Simulation summary

GGA-PBEsol predicts that tetragonal TiScN2 in P4/mmm has a density of states within about 0.2 eV of the Fermi energy of 0.282 states/eV per atom and a mean Fermi velocity ⟨vF⟩ of 6.634 10⁵ m/s.
GGA-PBEsol predicts that monoclinic TiZrGeSi3 in C2 (+2.4% [001] uniaxial strain) has a density of states within about 0.2 eV of the Fermi energy of 0.367 states/eV per atom, an energy difference ΔE with respect to the unstrained lattice of 7.327 meV atom⁻¹ and a uniaxial tensile stress (negative in compression) of 6.513 GPa.
r²SCAN predicts that trigonal Mo2Si in P-31m (-1.5% biaxial strain parallel to (0001)) has a strain along the (0001) plane normal of 2.040 %.
SCAN gives CdAlH5 in Immm (remark: doubtful: the gap is so narrow that the bands may be crossed or inverted) a computed Eg of 0.13 eV.
r²SCAN predicts that tetragonal Al2NiRu in P4/mmm (+3% biaxial strain parallel to (100)) has a volume per atom of 13.0 Å³ per atom.
GGA-PBEsol predicts that tetragonal AlFe5Si4 in P4/mmm has an E_f of -0.63 eV/atom.
vdW-DF3-opt2 gives Mg3Y3RhCuZn in P-62c (+3.38% shear strain between [1-100] and [11-20]) a density of states within about 0.4 eV of the Fermi energy of 0.730 states/eV per atom.
SevenNet-0 (machine-learned potential) predicts that rhombohedral Sc4SeS2 in R-3m has an elastic modulus C44 of 31.13 GPa, a polycrystalline Poisson's ratio ν (Hill average) of 0.322, an aggregate compressional wave velocity VP of 4.903 km/s, an aggregate shear-wave velocity VS of 2.510 km/s and a ΘD (elastic) of 304.9 K.
GGA-PBEsol gives trigonal V5Nb in P-3m1 a density of states within about 0.2 eV of the Fermi energy of 1.607 states/eV per atom, a polycrystalline shear modulus in the Voigt-Reuss-Hill approximation of 40.85 GPa, a Young's modulus (Voigt–Reuss–Hill average) of 114.4 GPa, an elastic modulus C11 of 242.9 GPa, an elastic modulus C12 of 160.6 GPa and an elastic modulus C13 of 172.5 GPa.
PET-MAD-S 1.6 (machine-learned potential) predicts that orthorhombic Lu4SiGeS2 in Cmmm has a lowest optical phonon frequency at Γ (imaginary shown as negative) of 84.24 cm⁻¹.
HSE predicts that NaAlCr2O8 in C2/m has an E_f of -1.88 eV/atom.
r²SCAN predicts that MoCoNi2Si5 in Imm2 (+2% biaxial strain in the (100) plane) has a maximum distance from Co to its first-shell neighbors of 2.423 Å and a strain along the (100) plane normal of -1.456 %.